Computed values

Mn2In2O7 [Fd-3m], transition: Curie; r2SCAN+U fit to orders; mean-field Curie temperature by the fit to orders 191 K; magnon bandwidth by the fit to orders 44 meV; spin-wave stiffness by the fit to orders 72 meV Å²